We ran r²SCAN+rVV10 on NbS2Cl2 in C2/c (temperature: 300) and found that its highest directional κL at 300 K (r2SCAN+vdW) is 10.2 W/m·K, its average lattice thermal conductivity κL at 300 K without isotope scattering (Boltzmann transport equation, r2SCAN) is 6.39 W/m·K, its r2SCAN BTE 4ph share of heat-carrying phonon scattering at T = 300 K is 5 % and its κ-weighted median phonon MFP (r2SCAN, BTE, 300 K) is 53.4 nm.

We ran r²SCAN+D4 on niobium oxide diiodide (NbOI2) in C2 (temperature: 300) and found that its highest directional κL at 300 K (r2SCAN+vdW) is 18.7 W/m·K, its r2SCAN BTE phonon thermal conductivity κph in the direction of poorest heat conduction at 300 K is 0.58 W/m·K, its average lattice thermal conductivity κL at 300 K without isotope scattering (Boltzmann transport equation, r2SCAN) is 10.05 W/m·K, its mean phonon Γ/ω (r2SCAN+vdW, 300 K) is 1.3 %, its Wigner coherence term as a fraction of the total lattice thermal conductivity at 300 K (r2SCAN, Boltzmann transport) is 1 % and its r2SCAN BTE 4ph share of heat-carrying phonon scattering at T = 300 K is 11 %.